Calculated properties

Compound, Symmetry, Method, Remark, Formation energy from the elements [eV/atom]
Ge3Si, P3m1, AM05, doubtful: it includes the strain energy of another functional's geometry, 0.04